Computed values

Within DFT-PBEsol, Li substituting for Au in Au2Ag7Sn3 (space group Amm2) (1 in 6) is found to have a ΔE_sub of -0.65 eV.
Within DFT (r2SCAN), a (110)-oriented surface of tetragonal NbRu5Si4 (space group P4/mmm) (4.1 Å slab) is found to have a density of states N(E) averaged over approximately EF ± 0.2 eV of 0.753 states/eV per atom.
Within DFT (r2SCAN), triclinic ordered BaGaAlSe2.5S1.5 (space group P1) is found to have a mass density of 4.056 g/cm³, a mean NN distance of 2.468 Å, an a-axis length of 6.117 Å, a b of 8.006 Å, a c of 8.018 Å and a mean S–neighbor distance (2 nearest neighbors) of 2.282 Å.
The (100) surface of Ti2TaSi2 (space group P4/mbm) (10.0 Å film) was studied in AM05, where its workfunction equals 3.73 eV.
Within DFT (r2SCAN), tetragonal CrCo5As (space group P4/mmm) (remark: doubtful) is found to have a density of states N(E) averaged over approximately EF ± 0.4 eV of 0.890 states/eV per atom, a spin polarisation in the vicinity of the Fermi level of -73.91 % and a max. atomic spin moment ms of 2.431 Bohr magnetons.
Within DFT (LDA), a (001)-oriented surface of tetragonal BaIn4Bi2 (space group P4_2/mnm) (8.0 Å slab) is found to have a density of states N(E) averaged over approximately EF ± 0.2 eV of 0.377 states/eV per atom.
Within hybrid DFT (HSE06), a bismuth-on-tellurium substitution (BiTe) in tetragonal CsAgCdTe2 (space group I-4m2) (10% Bi doping) is found to have a calculated largest eigenvalue gap in the neighborhood of the Fermi level of 0.830 eV, a calculated electronic gap between occupied and empty levels of 0.653 eV, a net spin magnetisation per cell of 1 Bohr magnetons and a max. atomic spin moment ms of 0.285 Bohr magnetons.
A film with its surfaces parallel to the (10-10) planes of Mn3Cu4Ge2 (film thickness ~12 Å, plane indexed on the ordered lattice, Ni replacing the outermost Cu atoms) was studied in DFT (r2SCAN), where its total magnetic moment per atom equals 1.30 Bohr magnetons per atom.
A cadmium-on-thallium substitution (CdTl) (site 2 of 2) in rhombohedral SrTl2SnCl6 (space group R3) (1 out of 8) was studied in M08-HX (remark: doubtful), where its calculated largest eigenvalue gap in the neighborhood of the Fermi level equals 3.211 eV.
Within DFT-PBEsol, a neutral missing tin atom (VSn) in tetragonal TiNbSn4 (space group I4/mcm) (relative to the pure elements, supercell of 24 atoms) is found to have an E_form of 2.28 eV.
tetragonal Ta2Ru3IrAl2 (space group P4mm) was studied in PET-OMAD-S (machine-learned potential), where its formation energy equals -0.65 eV per atom.
Within DFT (r2SCAN), hexagonal CePdSb (space group P6_3/mmc) (remark: doubtful: it includes the strain energy of another functional's geometry) is found to have a formation energy of -1.17 eV per atom.
Neutral antisite copper on the platinum sublattice (CuPt) in monoclinic PtCu2Al (space group C2/m) (supercell size: 36 atoms) was studied in DFT (r2SCAN), where its density of states N(E) averaged over approximately EF ± 0.4 eV equals 0.297 states/eV per atom.
Within HSE03, neutral interstitial aluminum (Al_i) in tetragonal BaZnAl3 (space group I4mm) (supercell size: 45 atoms) is found to have a density of states N(E) averaged over approximately EF ± 0.4 eV of 0.276 states/eV per atom.
Within SevenNet-0 (machine-learned potential), a gallium-on-aluminum substitution (GaAl) in tetragonal ordered AlAs0.5Sb0.5 (space group I-42d) (1 out of 20) is found to have a ΔE_sub of 0.15 eV.
Within DFT-PBEsol, a neutral As vacancy (site 1 of 2) in Ga5NAs4 (space group Imm2) (30-atom cell, from the pure elements) is found to have an E_form of 2.46 eV.
Within r²SCAN+rVV10, Te substituting for Br (site 2 of 2) in CaH2PbO2Br2 (space group Cm) (1 in 8) is found to have a calculated largest eigenvalue gap in the neighborhood of the Fermi level of 2.216 eV and a calculated electronic gap between occupied and empty levels of 0.015 eV.
A (100)-oriented surface of monoclinic ordered Cd0.6Hg0.4S0.6Se0.4 (space group C2) (14.1 Å slab) was studied in DFT (LDA), where its electron affinity (EA) equals 5.31 eV.
A (100)-oriented surface of orthorhombic AuCuZn2 (space group Pmmn) (4.4 Å slab) was studied in hybrid DFT (HSE06), where its calculated band gap Eg equals 0.00 eV.
Within DFT (r2SCAN), KGaSe2 (space group C2/c) is found to have a K0 of 17 GPa.
Within WC, a (010)-oriented surface of orthorhombic ordered Ga0.5Al0.5N (space group Pna2_1) (9.4 Å slab) is found to have a valence band maximum below the vacuum level of 5.88 eV.
Within r²SCAN+SOC, a neutral missing zirconium atom (VZr) (17-fold site) in hexagonal Zr5Sn3S (space group P6_3/mcm) (relative to the pure elements, supercell of 36 atoms) (remark: doubtful: it includes the strain energy of another functional's geometry) is found to have an E_form of 2.39 eV.
An arsenic-on-magnesium substitution (AsMg) in magnesium metasilicate perovskite (1 out of 8) was studied in HISS (remark: doubtful), where its calculated largest eigenvalue gap in the neighborhood of the Fermi level equals 3.094 eV. Experiment gives undoped MgSiO3 (enstatite, Pbca) a band gap of 8.8 eV (300 K, normal-incidence specular reflectance).
Cs2BaCd2Te4 (space group P-1) was studied in ωB97X, where its calculated largest eigenvalue gap in the neighborhood of the Fermi level equals 6.281 eV and its calculated electronic gap between occupied and empty levels equals 6.281 eV.